oxygen vacancy near the a-HfO$_2$/a-Al$_2$O$_3$ interface, 0.9 Å into the amorphous HfO2 from interface 1, total charge 0, reaction: among the atoms of the O vacancy + H2, a step that breaks Hf-H, Hf-H and Al-H and forms Hf-H, Hf-H and Al-H / RPBE (remark: one path at one site in one model; not checked against measurements) / relative energy of the initial state (zero: separated neutral site and H$_2$ gas molecule): -0.26 eV / energy change from the isolated neutral site and gaseous H$_2$ to the final state: -0.26 eV
O vacancy near the interface of La-doped HfO2/SiO2 on Si(001), 0.2 Å into the amorphous HfO2 from interface 2, the first interface of SiO2 with HfO2, total charge 0, reaction: the O vacancy + H2 → 2 H on its cations / HSE06 (remark: one path at one site in one model; the bonds that change differ from those named; not checked against measurements) / relative energy of the initial state (zero: separated neutral site and H$_2$ gas molecule): 0.69 eV / energy at the top of the minimum-energy path relative to the unreacted neutral site and isolated H$_2$: 0.98 eV / energy change from the isolated neutral site and gaseous H$_2$ to the final state: 0.31 eV
oxygen vacancy near the a-Al$_2$O$_3$/a-In$_3$GaZn$_2$O$_8$ interface, 1.4 Å into the amorphous Al2O3 from interface 2, total charge 0, reaction: the O vacancy + H2 → 2 H on its cations / r2SCAN+rVV10 (remark: one path at one site in one model; the reactants have a lower arrangement; not checked against measurements) / relative energy of the initial state (zero: separated neutral site and H$_2$ gas molecule): 0.64 eV
regular Hf-O bond near the interface of monoclinic HfO2(001) on amorphous SiO2, 0.3 Å into the monoclinic HfO2 from interface 1, total charge 0, reaction: Hf-O + H2 → Hf-H + H-O / r2SCAN+rVV10 (remark: one path at one site in one model; not checked against measurements) / relative energy of the initial state (zero: separated neutral site and H$_2$ gas molecule): -0.10 eV / energy at the top of the minimum-energy path relative to the unreacted neutral site and isolated H$_2$: 1.60 eV / energy change from the isolated neutral site and gaseous H$_2$ to the final state: 1.07 eV